First-principles data

1. unsupported 6-cation-layer HfO2 (010) slab cleaved from the antipolar Pbca phase, indexing cell: 10.0 × 5.2 × 5.0 Å, adsorbates: none: r²SCAN+rVV10 (remark: not checked against measurements) surface stress along the cell's 5.04 Å edge (positive if tensile) -2.30 N/m, surface stress perpendicular to the cell's 5.04 Å edge (positive if tensile) -4.56 N/m, magnitude of the shear surface stress along the cell's 5.04 Å edge 0.00 N/m
2. isolated slab with 6 metal-atom layers built from bulk ferroelectric Pca21 Hf0.5Zr0.5O2 in the (100) orientation, polar axis: c, ordering: alternate Hf and Zr planes, adsorbate loading per face: 2 HF per 26 Å²: r²SCAN+rVV10 (remark: not checked against measurements) surface stress along the cell's 5.04 Å edge (positive if tensile) 0.07 N/m, surface stress perpendicular to the cell's 5.04 Å edge (positive if tensile) -1.80 N/m, magnitude of the shear surface stress along the cell's 5.04 Å edge 0.54 N/m